At the GGA-PBEsol level, rutile-type ZrO2 shows a directional harmonic mean hole mass ⟨1/mh*⟩⁻¹ of 1.943 mₑ.

At the GGA-PBE level, Sr2OF2 (Cmmm) (remark: doubtful) shows a directional harmonic mean hole mass ⟨1/mh*⟩⁻¹ of 3.187 mₑ.

According to GGA-PBEsol, rhombohedral K4BeAs2 (R-3m) (remark: doubtful) has a directional harmonic mean hole mass ⟨1/mh*⟩⁻¹ of 2.485 mₑ.

According to GGA-PBEsol, hexagonal SnC (P6_3mc) (uniaxially strained by -3% along [1-100]) has a directional harmonic mean hole mass ⟨1/mh*⟩⁻¹ of 0.215 mₑ, a ΔE vs. the undeformed cell of 10.85 meV/atom and a uniaxial stress (+ tensile, − compressive) of -7.061 GPa.

According to WC, pyrite-type MgTe2 (+3% equibiaxial strain in (111)) (remark: doubtful) has a directional harmonic mean hole mass ⟨1/mh*⟩⁻¹ of 0.514 mₑ.

According to GGA-PBEsol, orthorhombic CsAu2Cl3 (Cmcm) (remark: doubtful) has a directional harmonic mean hole mass ⟨1/mh*⟩⁻¹ of 0.856 mₑ.

According to GGA-PBEsol, SiO2 (C2) (-2% uniaxial strain along [010]) (remark: doubtful) has a directional harmonic mean hole mass ⟨1/mh*⟩⁻¹ of 4.574 mₑ.

At the rev-vdW-DF2 level, orthorhombic Al3B5N8 (Pmm2) (remark: doubtful) shows a directional harmonic mean hole mass ⟨1/mh*⟩⁻¹ of 1.065 mₑ.

At the GGA-PBEsol level, monoclinic ordered Sn0.75Ge0.25O (Cm) (pressurized to 8 GPa) shows a directional harmonic mean hole mass ⟨1/mh*⟩⁻¹ of 1.007 mₑ.

At the GGA-PBE level, Zr3N2O3 (Cmcm) (+2.4% biaxial strain in the (001) plane) shows a directional harmonic mean hole mass ⟨1/mh*⟩⁻¹ of 1.004 mₑ and an average in-plane normal stress (+ tensile, − compressive) of 7.747 GPa.

According to GGA-PBEsol, orthorhombic ordered Hf0.5Zr0.25Ti0.25O2 (Pmm2) (-1% equibiaxial strain in (001)) has a directional harmonic mean hole mass ⟨1/mh*⟩⁻¹ of 2.740 mₑ, a ΔE vs. the undeformed cell of 1.321 meV/atom and an average in-plane normal stress (+ tensile, − compressive) of -1.097 GPa.

At the GFN1-xTB (tight binding) level, monoclinic ordered Ge0.5Si2.5N4 (Pm) (-1.5% equibiaxial strain in (001)) shows a directional harmonic mean hole mass ⟨1/mh*⟩⁻¹ of 1.893 mₑ, a ΔE vs. the undeformed cell of 5.249 meV/atom and an average in-plane normal stress (+ tensile, − compressive) of -4.929 GPa.

According to LAK, ScGaBN3 (P-3m1) has a directional harmonic mean hole mass ⟨1/mh*⟩⁻¹ of 1.130 mₑ.

At the GLLB-SC level, rhombohedral PbSiCSe (R3m) (pressurized to 2 GPa) (remark: doubtful) shows a directional harmonic mean hole mass ⟨1/mh*⟩⁻¹ of 0.501 mₑ.

According to GGA-PBE, orthorhombic ordered Sc0.5In0.5N (Pmm2) (-1.5% equibiaxial strain in (001)) (remark: doubtful) has a directional harmonic mean hole mass ⟨1/mh*⟩⁻¹ of 0.485 mₑ.

At the r²SCAN level, cubic perovskite KMgF3 (Pm-3m) (remark: doubtful) shows a directional harmonic mean hole mass ⟨1/mh*⟩⁻¹ of 2.531 mₑ.

At the PBE+D3(BJ) level, rhombohedral LiInPI (R3m) (remark: doubtful) shows a directional harmonic mean hole mass ⟨1/mh*⟩⁻¹ of 0.388 mₑ.

According to PBE+D3(BJ), monoclinic ordered W0.5Mo0.5S2 (Cm) has a directional harmonic mean hole mass ⟨1/mh*⟩⁻¹ of 0.663 mₑ.

According to GGA-PBE, rhombohedral ordered Sn0.2Si0.8C (R3m) has a directional harmonic mean hole mass ⟨1/mh*⟩⁻¹ of 0.613 mₑ.

According to GGA-PBE, MgCdZnTe3 (P3m1) (+1% biaxial strain in the (0001) plane, other dimensions held) has a directional harmonic mean hole mass ⟨1/mh*⟩⁻¹ of 0.222 mₑ, a ΔE vs. the undeformed cell of 1.714 meV/atom and an average in-plane normal stress (+ tensile, − compressive) of 0.807 GPa.

At the vdW-DF-cx level, rhombohedral YAlO3 (R32) (remark: doubtful) shows a directional harmonic mean hole mass ⟨1/mh*⟩⁻¹ of 1.742 mₑ.

At the GGA-PBEsol level, β-Zn2P2O7 shows a directional harmonic mean hole mass ⟨1/mh*⟩⁻¹ of 1.504 mₑ.

According to r²SCAN, tetragonal HfWO5 (I4mm) (remark: doubtful) has a directional harmonic mean hole mass ⟨1/mh*⟩⁻¹ of 1.576 mₑ.

According to r²SCAN, YSc2AlN4 (Cccm) has a directional harmonic mean hole mass ⟨1/mh*⟩⁻¹ of 0.369 mₑ and an energy difference ΔE with respect to the I4/mmm ordered configuration of 29.17 meV/atom.